tetragonal Heusler SnFeRh2 | RPBE | spin moment of Rh: 0.41 μB | spin moment of Fe: 3.22 μB